VCoB₂ (1 0 0) (space group I4̄m2), 4.4 Å thin film; PET-OMat-S (machine-learned potential); surface energy σ 3.52 J/m2